Computed values

formula & space group & system & functional & result \\
\hline
Hf2Sn & I4/mmm & - & MACE-MPA-0 (machine-learned potential) & softest optical mode frequency at q = 0 (negative if unstable) 102.9 cm-1 \\
Cu3AgCl4 & I-42m & - & MACE-MPA-0 (machine-learned potential) & V/N 21.9 Å³/atom \\
BaCuAlSi2 & I-4m2 & uniaxially strained by +1.6% along [001], zero transverse strain & DFT-r2SCAN & mean nearest-neighbor separation 2.722 Å; minimum distance from Si to its nearest neighbors 2.557 Å; longest Si bond length in the first coordination shell 2.570 Å \\
Co3Pt & Pm-3m & - & DFT-PBEsol & elastic Debye temperature θD 429.4 K \\